| formula | space group | system | theory | volume in LDA [Å³ per atom] | formation energy in LDA [eV per atom] | largest moment on an atom in LDA [μB] |
|---|---|---|---|---|---|---|
| Fe2Co5 | C2/m | compare: elements | LDA | 10.40 | 0.119 | 2.52 |